crystal & system & theory & remark & initial-state In 1s core-level binding energy shift relative to the In average in the defect-free film [eV] & defect-induced initial-state shift in the In 1s binding energy of the same atom [eV] \\
\hline
amorphous In-Ga oxide (In:Ga = 2:1) & In atom (bonded to 6 O; to 5 O without the defect; 3.60 Å from the defect) at interstitial H (charge -1; as H on metal; nearest metals Ga at 1.7 Å, In at 2.2 Å, In at 2.8 Å, Ga at 2.9 Å and Ga at 3.1 Å) & DFT (r2SCAN) & not checked against measurements; a learned potential made the glass; the structure isn't a minimum in HSE06; usually not the lowest form at this charge; without the cell's charged background, about 0.2 eV higher per unit of positive charge; with the core hole its sign may differ & -0.27 & -0.03 \\
amorphous In-Ga-Zn oxide (In:Ga:Zn = 3:2:1) & In atom (bonded to 4 O and 1 H; to 5 O without the defect; 1.90 Å from the defect) at an O vacancy holding one H (charge +1; as H on metal; the missing O was bonded to 1 In, 1 Ga and 2 Zn; nearest metals In at 2.0 Å, Zn at 2.1 Å, Zn at 2.3 Å, Ga at 2.5 Å and In at 3.6 Å) & DFT (r2SCAN) & not checked against measurements; a learned potential made the glass; includes a lasting rearrangement of the glass; without the cell's charged background, about 0.2 eV higher per unit of positive charge; with the core hole its sign may differ & 0.58 & 0.31 \\
amorphous In-Zn oxide (In:Zn = 5:1) & In atom (bonded to 6 O; 3.64 Å from the defect) (the lower in shift of 2 such) at an O vacancy (charge 0; the missing O was bonded to 3 In; nearest metals In at 1.6 Å, In at 1.9 Å, In at 2.1 Å, In at 3.6 Å and In at 3.6 Å) & DFT (r2SCAN) & not checked against measurements; a learned potential made the glass; with the core hole its sign may differ & -0.29 & -0.06 \\
amorphous ternary oxide containing indium and gallium in a mole ratio of 1 to 1 & In atom (bonded to 5 O; 3.56 Å from the defect) at interstitial H (charge +1; as a hydroxyl; nearest metals In at 2.6 Å, In at 2.6 Å, In at 3.0 Å, In at 3.4 Å and In at 3.4 Å) & DFT (r2SCAN) & not checked against measurements; a learned potential made the glass; without the cell's charged background, about 0.2 eV higher per unit of positive charge; with the core hole its sign may differ & -0.64 & 0.03 \\
amorphous In-Ga-Zn oxide (In:Ga:Zn = 4:1:1) & In atom (bonded to 5 O; 2.60 Å from the defect) at two interstitial H from a split H2 (charge 0; as one H on metal and a hydroxyl; the metals nearest to either H are In at 1.8 Å, In at 2.6 Å, In at 2.6 Å, In at 2.6 Å and In at 2.7 Å) & DFT (r2SCAN) & not checked against measurements; a learned potential made the glass; with the core hole its sign may differ & -0.07 & 0.28 \\